DFT-r2SCAN predicts that CaFe2C2 (space group Fddd) has an elastic constant C11 of 290 GPa, an elastic constant C12 of 147 GPa, an elastic constant C13 of 182 GPa, an elastic constant C22 of 382 GPa, an elastic constant C23 of 110 GPa and an elastic constant C33 of 330 GPa.
DFT-r2SCAN predicts that half-Heusler TiPdSn (space group F-43m) has an incompressibility of 132 GPa.
DFT-r2SCAN predicts that Pd6AuSb2 (space group C2/m) has a reflectance at a wavelength of 450 nm of 47 %, a reflectance at a wavelength of 550 nm of 53 %, a reflectance at a wavelength of 633 nm of 56 % and a reflectance at a wavelength of 650 nm of 57 %.
DFT-r2SCAN gives the Y-Ag-Zn compound Y2Ag15Zn2 (space group R-3m, rhombohedral) a density of states at the Fermi energy of 0.47 per eV per atom.
DFT-r2SCAN gives the thulium rhenium oxide Tm6ReO12 (space group R-3, rhombohedral) (remark: 4f levels left out; 4f moments left out) a first-order pressure coefficient of the electronic gap of 0.1 meV/GPa, a calculated hydrostatic deformation potential of the gap (dE_g/dlnV) of -0.01 eV, a calculated change in the smallest direct energy gap per unit volumetric strain of -0.01 eV, a d(log moment)/d(log volume) of 0.09 and a hydrostatic bulk modulus of 170 GPa.
DFT-r2SCAN predicts that the Y-Pt-Ga compound YPt2Ga3 (space group C2/m, monoclinic) has a DOS at the Fermi level (SOC included) of 0.40 per eV per atom.
r2SCAN + spin-orbit coupling predicts that the mercury tin bromide HgSn2Br6 (space group C2/m, monoclinic) has a spin-orbit-induced spin splitting in the valence band of 0.00 meV, a valence-band spin-splitting coefficient α of 0.00 eV Å, a spin-splitting energy ΔE (CB) of 0.00 meV and a conduction-band spin-splitting coefficient α of 0.00 eV Å.
DFT-r2SCAN predicts that La3CoIn3Ge2 (space group P-62m) has an occupation n_5s per In atom of 1.1, an occupied In 5s band center relative to the Fermi level of -5.76 eV, an occupation n_5p per In atom of 2.0, an occupied In 5p band center relative to the Fermi level of -2.79 eV, an occupation n_4s per Ge atom of 1.3 and an occupied Ge 4s band center relative to the Fermi level of -8.40 eV.
r2SCAN+U predicts that RaCoPoO6 (space group C2, monoclinic) has an electron band mass of 11.00 m0.
DFT-r2SCAN gives the Sc-Cu-Bi compound Sc12Cu5Bi (space group Immm, orthorhombic) a density of states at the Fermi energy of 0.70 per eV per atom.
DFT-r2SCAN predicts that the Mg-V-Rh compound Mg5VRh6 (space group Cmmm, orthorhombic) has a volume-normalized absorption cross section of a small nanosphere in water (400–700 nm) of 13 μm²/μm³ and a volume-normalized absorption cross section of a small nanosphere in water (700–1350 nm) of 5.3 μm²/μm³.
DFT-r2SCAN gives the Pt-In-Ga compound Pt3In8Ga (space group Pm-3m, cubic) a cell volume per atom of 22 Å^3/atom.
DFT-r2SCAN gives the Mg-Ag-Ga compound Mg3Ag4Ga (space group I4/mmm, tetragonal) a wavelength of the dip in reflectivity of 690 nm and a reflectance R(λ_dip) of 61 %.
r2SCAN+rVV10 gives C4H4O2N2 (space group P21/c) an effective hole mass parallel to a of 1.3 m0, a mh* along c of 28 m0 and a hole effective mass along the b axis of 32 m0.
r2SCAN shifted to the HSE06 gap gives AmB4O8 (space group C2/c, monoclinic) a calculated energy difference ΔE (absorption onset minus band gap) of 0.04 eV, a direct absorption onset at α = 10 μm⁻¹ of 2.07 eV, an α_dir(589 nm) of 9.6 per μm and an ideal solar cell efficiency η (thickness L = 0.5 μm, direct absorption) of 24.3 %.
DFT-r2SCAN gives the Ta-Cr-Ga compound Ta3Cr8Ga (space group P3m1, trigonal) a formation energy from the elements of 0.1 eV atom⁻¹.
DFT-r2SCAN gives the Mg-Zr-Ir compound Mg2ZrIr3 (space group Cmmm, orthorhombic) an incompressibility of 176 GPa.
DFT-r2SCAN predicts that Pd2AgAs (space group Cmcm) has a reflectance at a wavelength of 450 nm of 45 %, a reflectance at a wavelength of 550 nm of 53 %, a reflectance at a wavelength of 633 nm of 57 % and a reflectance at a wavelength of 650 nm of 57 %.
DFT-r2SCAN predicts that PaUSbN2 (space group I4mm) has a magnitude of CQ(N) of 0.287 MHz and a highest-frequency N NQR line of 0.243 MHz.
r2SCAN shifted to the HSE06 gap predicts that the cesium sodium tin fluoride CsNaSnF6 (space group Pbcn, orthorhombic) has a real part of the refractive index for E ∥ a at 589 nm of 1.44, a nb(589 nm) of 1.44 and a refractive index along the c axis at 589 nm of 1.43.
r2SCAN+rVV10 gives TlPbCuBr4 (space group P21/m) a cell volume per atom of 29 Å^3/atom.
DFT-r2SCAN gives the gadolinium aluminum hydride GdAlH6 (space group R-3m, rhombohedral) a cell volume per atom of 9 Å^3/atom.
r2SCAN+rVV10 shifted to the HSE06 gap predicts that the thallium bismuth chloride Tl3Bi2Cl9 (space group P321, trigonal) has a direct absorption onset at α = 1 μm⁻¹ of 4.12 eV, a calculated energy difference ΔE (absorption onset minus band gap) of 0.19 eV, a direct absorption onset at α = 10 μm⁻¹ of 4.22 eV, an α_dir(589 nm) of 0.00 per μm and an ideal solar cell efficiency η (thickness L = 0.5 μm, direct absorption) of 0.0 %.
DFT-r2SCAN gives 2H-LiNbSe2 (space group P63/mmc, hexagonal) an avg. Bader charge (Li) of 0.89 e, an avg. Bader charge (Nb) of 1.36 e and an avg. Bader charge (Se) of -1.12 e.